First-principles data

The vacancy-N pair (V_{O}–N_{O}) in InGaZnO4 (indium gallium zinc oxide) (P2/m, monoclinic) (with its cations ordered, on the O site with 2 Ga + 2 Zn neighbours at a mean 2.03 Å and the O site with 3 In + 1 Zn neighbours at a mean 2.12 Å, net spin 0 μB at charge +3 and 1 μB at charge +2) was studied in DD-r²SCAN (remark: one charge is never the lowest (negative U); a lower electronic state was found; the pair isn't bound at some charges; one vibration describes it poorly; from an extrapolated curve; such values missed their lab check), where its Huang Rhys factor (charge +2, from the geometry of charge +3) equals 150.
a pair of neutral N and W atoms in vacuum (lowest electronic state found, head-on collision, by centre-of-mass energy) was studied in scalar-relativistic CCSD(T) (remark: not checked against measurements; less sure, as one determinant describes the pair poorly), where its distance of closest approach (at 300 eV) equals 0.660 Å.
The reaction Hf-O + H2 → Hf-H + H-O of one molecule with one Hf-O bond in amorphous HfO2 (at one 2 Å bond picked as typical, with the attacked Hf bonded to 5 O, and the leaving O to 4 Hf at angles of 102°, 108° and 123° to the bond) was studied in PBE0-D3(BJ) on r²SCAN+rVV10 geometries (remark: not checked against measurements; a learned potential made the glass; other bonds change too; the search is unsure in glasses with a metal), where its energy of the molecule beside the bond before it reacts (relative to the free gas and the empty glass) equals 1.13 eV.
A vacancy of Si next to interstitial O in diamond cubic Si (Fd-3m) (charge +1, spin 1/2, about C2v symmetry, nucleus: Si with 4 Si at 2.36 to 2.37 Å, 5.76 Å from the atom with the most spin, mean of 2 alike) was studied in DFT-HSE06, where its net spin on the atom (in its Voronoi cell) equals 0.004 electrons and its net s spin on the atom (in its PAW sphere) equals 0.001 electrons.
a pair of neutral Ni and Sr atoms in vacuum (lowest electronic state found, the interaction energy over the bare nuclei's repulsion) was studied in scalar-relativistic r²SCAN (remark: not checked against measurements), where its screening function (1.2 Å apart) equals 0.00300, its screening function (1.3 Å apart) equals 0.00194, its screening function (1.4 Å apart) equals 0.00120, its screening function (1.5 Å apart) equals 0.000691, its screening function (1.6 Å apart) equals 0.000355 and its screening function (1.8 Å apart) equals -1.08e-05.
Within rev-vdW-DF2, the splitting of CHNH* into CH* and NH* on the CoSi2(111) surface with silicon as the outermost layer (remark: not checked against measurements) is found to have a reaction energy (each species adsorbed separately) of 0.95 eV.
The reaction SiPh(OMe)3 → SiPh(OMe)2* + OMe* (SiPh(OMe)3 = trimethoxy(phenyl)silane) on bare (100) face of TiN (1.16 nm² cell, gas at 10 Pa) was studied in transition-state theory on rev-vdW-DF2//r²SCAN+rVV10 (remark: this method missed its lab check on sticking probabilities; crowded by its periodic images; the product can fall back, so it assumes a further step that takes 1 s), where its log10 of the net rate per site in s⁻¹, ignoring competing reactions (150 °C) equals -3.3, its log10 of the net rate per site in s⁻¹, ignoring competing reactions (250 °C) equals -2.4, its log10 of the net rate per site in s⁻¹, ignoring competing reactions (350 °C) equals -4.2 and its log10 of the net rate per site in s⁻¹, ignoring competing reactions (450 °C) equals -5.8.
Within transition-state theory on rev-vdW-DF2//r²SCAN+rVV10, the reaction O-H* + Ru(dmbd)(CO)3 → O-Ru(CO)3(dmbd·H)* (Ru(dmbd)(CO)3 = tricarbonyl(2,3-dimethylbutadiene)ruthenium) on OH/NH-covered β-Si3N4(0001), with 6.0 OH nm⁻² and 6.0 NH nm⁻² (1.50 nm² cell, gas at 10 Pa) (remark: this method missed its lab check on sticking probabilities; the product can fall back, so it assumes a further step that takes 1 s; the saddle may be that of another motion; the slab has a lower form) is found to have a log10 of the net rate per site in s⁻¹, ignoring competing reactions (150 °C) of -13.1, a log10 of the net rate per site in s⁻¹, ignoring competing reactions (250 °C) of -13.5, a log10 of the net rate per site in s⁻¹, ignoring competing reactions (350 °C) of -13.8 and a log10 of the net rate per site in s⁻¹, ignoring competing reactions (450 °C) of -13.9.
RuCp2 adsorbed on bare Si0.5Ge0.5(100), with buckled dimers (p(2×2)) (coverage 0.82 per nm², intact) was studied in r²SCAN+rVV10 (remark: partly dissociated, with a bond stretched by over 18%; one random arrangement of the alloy), where its net Bader charge on the adsorbate equals -0.59 e and its vacuum level shift on adsorption equals -1.13 eV.
Within r²SCAN+rVV10, B1-phase AlN with Ca occupying 8.33% and Ta occupying 4.17% of cation sites (stress-free, one quasi-random Al42Ca4Ta2N48 cell) is found to have a mean Bader charge of Al of 2.53 e, a mean Bader charge of Ta of 2.67 e, a mean Bader charge of Ca of 1.37 e and a mean Bader charge of N of -2.44 e.
Within DFT-PBEsol, randomly placed C atoms on Si sites in TiSi2 (Fddd) (11.9 per 100 lattice sites, or 18% of the Si sites) (remark: the lattice partly rebuilt itself on relaxing) is found to have a shortest distance from C to the nearest C of 2.75 Å, a shortest distance from C to the nearest Ti of 2.01 Å, a shortest distance from C to the nearest Si of 1.84 Å, a shortest distance from Ti to the nearest Ti of 2.53 Å, a shortest distance from Ti to the nearest Si of 2.37 Å and a shortest distance from Si to the nearest Si of 2.32 Å.
gaseous InH2(OH2) (name: aquadihydridoindium) was studied in ωB97X-D3(BJ), where its Hirshfeld charge on the In atom equals 0.18 e, its Hirshfeld charge on each lone H on the central In equals -0.17 e, its Hirshfeld charge on the aqua ligand equals 0.16 e, its Hirshfeld spin population on the In atom equals 0.78, its Hirshfeld spin population on each lone H on the central In equals 0.1 and its Hirshfeld spin population on the aqua ligand equals 0.02.